DFT results

Formula  Symmetry  Case  Theory  Remark  Result
InP  F-43m  under a constant hydrostatic pressure of 8 GPa, in tension along [100], other stresses relaxed, stress and strain counted from the hydrostatic state  r2SCAN  -  strain enthalpy (at 1% tensile strain) 0.4 meV/atom; strain enthalpy (at 2.5% tensile strain) 2.7 meV/atom; strain enthalpy (at 5% tensile strain) 11.2 meV/atom; strain enthalpy (at 7.5% tensile strain) 26.0 meV/atom; strain enthalpy (at 10% tensile strain) 47.7 meV/atom; strain enthalpy (at 12.5% tensile strain) 76.7 meV/atom
amorphous mixed oxide of indium, gallium and zinc in the atomic proportions 3:1:1  -  O atom (of a hydroxyl; neighbours In at 2.23 Å (which has 6 O), In at 2.31 Å (6 O), In at 2.32 Å (7 O); H at 0.981 Å; 0.98 Å from the defect) at interstitial H (charge -1; as a hydroxyl; nearest metals In at 2.5 Å, In at 2.6 Å, In at 2.7 Å, Zn at 2.8 Å and In at 2.8 Å)  LAK ΔSCF on r2SCAN geometries  a learned potential made the glass; metals trap two of the electrons, and in HSE06 such forms are almost never as stable as charge +1; includes a lasting rearrangement of the glass; without the cell's charged background, about 0.2 eV higher per unit of positive charge  core-level O 1s binding-energy shift (relative to its element's mean in the defect-free film) 1.31 eV
gaseous Hacnac  -  name: 4-methylamino-3-penten-2-one  ωB97X-D3(BJ)  -  N-H bond length 1.021 Å; C-O bond length 1.243 Å
amorphous InGaZnO$_{4}$ with a surface OH density of 6.9 nm⁻²  -  surface O atom (bonded to Zn and Ga, and to Si of the adsorbate; 0.4 Å below the adsorbate-free surface's top heavy atom) beside reacted SiH(NMe2)3 (split into C6H18N3Si (on O) and H (on Ga)), areal coverage of 0.86 per square nanometer  r2SCAN on r2SCAN+rVV10 geometries  one small patch, and a learned potential made the glass; the surface is metastable, as it has a lower form; other products may be lower  Bader charge of O (ground state) -1.48 e; Bader charge of O (with the core hole, counting its charge) -0.88 e